First-principles data

formula; space group; system; method; remark; result
a Ge dangling bond (backed by two Si and one Ge) near the interface of SiO2 on relaxed Si0.25Ge0.75(001); -; 1.4 Å into the Si0.25Ge0.75 from interface 1, total charge 0, reaction: Ge• + HF → Ge-F + H; r²SCAN; "one path at one site in one model; the released atom ends up bonded, not free; only H's modes are counted; not checked against measurements"; "ZPE correction to Ea,fwd with ordinary hydrogen (protium) -0.196 eV; forward-barrier shift from zero-point motion with deuterium -0.139 eV; ΔZPE of the reverse barrier with hydrogen -0.102 eV; ΔZPE‡_rev (D) -0.072 eV; ΔZPE of reaction for H -0.094 eV; zero-point energy contribution to ΔE of reaction, with deuterium -0.066 eV"
gaseous AlF3(NHMe2); -; name: (dimethylamine)trifluoroaluminium; binary-encounter-Bethe (BEB) theory on Hartree-Fock orbitals with an ωB97M-V threshold; not checked against measurements; "⟨σ_ion v⟩ for Maxwellian electrons at kT_e = 2 eV 4.3e-17 m³/s; ⟨σ_ion v⟩ for Maxwellian electrons at kT_e = 3 eV 6.4e-16 m³/s; ⟨σ_ion v⟩ for Maxwellian electrons at kT_e = 5 eV 6.9e-15 m³/s; ⟨σ_ion v⟩ for Maxwellian electrons at kT_e = 10 eV 5.3e-14 m³/s"
sapphire (Al2O3); -; N atom occupying an O lattice site (N_O), with the pure elements as reservoirs; HSE06; not checked against measurements; "defect formation enthalpy with the Fermi energy at midgap 4.55 eV; ground-state defect charge for EF − EV = Eg/2 -1 e; formation energy in the 0 charge state with the Fermi level at the valence band maximum 5.67 eV; formation energy in the -1 charge state with the Fermi level at the valence band maximum 8.60 eV"
Pd4 cluster on Ta(110); -; lowest form found, unreacted with the surface; r2SCAN+rVV10; "this method missed its lab check; this method wrongly makes the bulk metal magnetic"; E/atom above the bulk metal -1.07 eV
hydroxyl-covered monoclinic HfO2(-111) with OH densities of 2.3 nm⁻² (terminal) and 2.3 nm⁻² (bridging); -; "surface Hf atom (bonded to 6 O; 2.1 Å below the adsorbate-free surface's top heavy atom) beside the adsorbed product of the step O-H* + (O)2Hf(NMe2)2* → (O)3Hf(NMe2)* + HNMe2 (earlier: Hf(NMe2)4 binds at O-H and loses NMe2 as HNMe2, then the grafted group loses NMe2 as HNMe2 to another O-H), coverage 0.76 per nm²"; PBEsol ΔSCF on r2SCAN+rVV10 geometries; "its lab check passed, but had no case like this; the product may have lower forms; less sure for a transition metal in a compound"; Hf 4f7/2 relative binding energy (substrate line set to zero) -0.03 eV
ZrO2:Y (12.5 cat%) in the monoclinic P21/c phase with compensating V_O on 3.12% of sites; -; clamped to the polar phase's (001) plane at +2% biaxial strain, in its own lowest orientation, one quasi-random Zr28Y4O62 cell; r2SCAN+rVV10; not checked against measurements; "mean static dielectric constant at fixed strain 19.4; clamped out-of-plane static permittivity, with the long and twofold axes both in the film plane 21.5; mean high-frequency relative permittivity 4.69; lowest principal static dielectric constant at constant strain 16.9; intermediate principal value of the clamped static dielectric tensor 19.7; maximum principal static dielectric constant, strain-clamped 21.5"
bare Cu(111); -; inhibitor layer of pyrrole (bound by pyrrole → C4H4N* + ½ H2), 1.48 nm² cell; rev-vdW-DF2//r2SCAN+rVV10; "r2SCAN+rVV10 missed its lab check on layers' densities and losses; the full layer is unfavourable at 200 °C and 100 Pa"; "stepwise reaction energy per added molecule for a coverage increase from 3.4 to 4 molecules/nm² 0.07 eV; stepwise reaction energy per added molecule for a coverage increase from 4 to 4.7 molecules/nm² 0.55 eV"
AlCTi2 MAX phase; P63/mmc; r2SCAN structure; PBEsol + Boltzmann transport with a constant relaxation time; "the same calculation in r2SCAN missed its lab check on Hall coefficients for a constant mean free path; so anisotropic that a polycrystal's value can lie far from the mean"; "ordinary low-field Hall coefficient RH for B ∥ a at 295 K (negative for electrons) -5.99 ×10⁻¹⁰ m³/C; 295 K low-field ordinary Hall coefficient (B along c, electrons negative, holes positive) 0.984 ×10⁻¹⁰ m³/C; 295 K ordinary Hall coeff. (low field, avg. over directions, − for electrons, + for holes) -3.67 ×10⁻¹⁰ m³/C"
CF3COOH adsorbed on bare C54-TiSi2(001); -; coverage 0.64 per nm², intact; optB88-vdW; "not checked against measurements; the thin slab distorts; the surface is metastable, as it has a lower form"; E_slab+ads − E_slab − E_ads,free -2.51 eV
interstitially incorporated Rh in amorphous Ni55W45; -; relaxed from the largest voids, mean over sites; r²SCAN; a learned potential made the glass; "Bader partial charge of rhodium at the transition state of the lowest-activation-energy hop -0.62 e; V_Bader(Rh) at the lowest-barrier saddle point 15.7 Å^3; atomic magnetic moment of Rh at the saddle of the minimum-barrier hop 0.0 Bohr magnetons; nearest-neighbour distance of Rh at the saddle point of the lowest-barrier hop 2.31 Å"
reaction Mo(N(CH3)2)* → Mo(CH3NCH2)* + H* on Mo(111); -; -; harmonic transition-state theory on RPBE//rev-vdW-DF2; the barrier may be too low, as DFT didn't follow the whole path; "log10 of the rate constant of the forward reaction in s⁻¹ at 200 °C 7.4; log10 of the rate constant of the forward reaction in s⁻¹ at 300 °C 8.3; log10 of the rate constant of the forward reaction in s⁻¹ at 400 °C 9.0; log10(k_rev/s⁻¹) at 300 °C, per site at unit coverages 8.8"
gas-phase reaction Ti(NMe2)2(OH)2 → Ti(NMe2)(OH)2 + NMe2; -; -; ωB97M-V//PBE0-D3(BJ); "not checked against measurements; unsure, as CCSD(T) disagrees"; "bond-breaking enthalpy at 298 K 284.0 kJ/mol; Gibbs free energy of reaction at 298 K and 1 bar 229 kJ/mol; Gibbs free energy of reaction at 500 K and 1 bar 191 kJ/mol; Gibbs free energy of reaction at 700 K and 1 bar 154 kJ/mol"
GaN (wurtzite), La content 41.7% of cation sites; -; stress-free, one quasi-random Ga28La20N48 cell; PBEsol; not checked against measurements; piezoelectric coupling coefficient kt^2 5.1 %
isolated system of one neutral aluminum atom and one neutral tantalum atom; -; lowest electronic state found, the interaction energy over the bare nuclei's repulsion; scalar-relativistic r2SCAN; not checked against measurements; "screening function φ(0.25 Å) 0.164; screening function φ(0.3 Å) 0.125; screening function φ(0.35 Å) 0.0971; screening function φ(0.4 Å) 0.0771; screening function φ(0.45 Å) 0.0619; screening function φ(0.5 Å) 0.0499"
the gas-phase ion-pair formation e⁻ + BMe2(OiPr) → BMe(OiPr)⁺ + CH3⁻ + e⁻; -; -; CCSD(T)//ωB97X-D3(BJ); not checked against measurements; thermochemical reaction threshold ΔE(0 K) 9.75 eV
dissociative ionization of gas-phase AsO2Br by electron impact to give AsOBr⁺ + O + 2e⁻; -; -; CCSD(T)//ωB97X-D3(BJ); not checked against measurements; thermochemical reaction threshold ΔE(0 K) 13.52 eV
second transition state for Hf–O bond cleavage in Hf(OH)3-OHf(OH)3 (HfO2 cluster model) by H3PO4 in aqueous solution; -; "3 further explicit waters, etchant at 1 mol/L, a path on which the metal first binds the new group; at this point: Hf-O breaks"; ωB97M-V/SMD//B3LYP-D4; -; "Hf-O WBO (bond to leaving group) 0.04; charge of the central Hf in Knizia's intrinsic atomic orbital scheme 1.83 e; leaving-oxygen IAO charge -0.87 e"
PtSi; Pnma; substrate-free layer, 0.84 nm thick, parallel to the (100) plane, 12 atomic layers, both faces Si-terminated and cut 0.96 Å above the next Pt layer; r²SCAN; not checked against measurements; "excess energy with respect to bulk at 0 K 0.361 eV/atom; (E − E_bulk)/A at 0 K (A the nominal surface area) 1.61 J m⁻²"
pristine RuAl (110) facet; -; "surface Ru atom (bonded to 6 Al and 4 Ru, and to Xe of the adsorbate; level with the adsorbate-free surface's top heavy atom) beside reacted XeF2 (split into Xe (on Ru), F (on Al) and F (on Al and Ru)), coverage 1.00 per nm²"; PBEsol ΔSCF on r2SCAN+rVV10 geometries; "its lab check passed, but had no case like this; other products may be lower"; Ru 3d5/2 relative binding energy (substrate line set to zero) -0.06 eV
the transition state for diffusion of O into the Al-terminated Al3Ta(110) surface; -; 1.4 O atoms/nm², between its most stable site up to 2.15 Å deep and that 2.15 to 4.3 Å deep; rev-vdW-DF2; -; "maximum host-atom displacement 0.67 Å; energy penalty for host lattice deformation 1.12 eV"
TiN(001)/m-ZrO2(010)/TiN(001) stack with 5.5 excess O nm⁻² and an interstitial Cl; -; 2.3 Å from the electrode's outer plane at interface 1, 9.2×10¹³ per cm²; PBEsol; "one site in one model; not checked against measurements"; defect formation energy for electrons exchanged with the electrode Fermi level, with respect to Cl2 molecules 0.10 eV
gas-phase dissociative electron attachment e⁻ + TiEtCl → TiCl⁻ + C2H5; -; -; B2GP-PLYP-D3(BJ)//ωB97X-D3(BJ); not checked against measurements; thermochemical reaction threshold ΔE(0 K) 1.40 eV
gas-phase reaction Sb(OiPr)3 → Sb(OH)(OiPr)2 + propene; -; -; ωB97M(2)//PBE0-D3(BJ); not checked against measurements; ΔH‡ (298 K), one step 242.1 kJ/mol
reaction Ru(EtCp)2(g) + SiH3CH3(g) → RuSi(s) + 2 cyclo[C(CHCH3)CHCHCHCH](g) + 1/7 cyclo[C(CCH2)CHCHCHCH](g) + 25/7 H2(g); -; -; rev-vdW-DF2; this method missed its lab check, putting depositions too far uphill; "electronic reaction energy ΔEr 2.25 eV; ΔrG at 200 °C, pi = 1 bar for every gas -0.75 eV; ΔrG at 300 °C, pi = 1 bar for every gas -1.26 eV; ΔrG at 400 °C, pi = 1 bar for every gas -1.78 eV"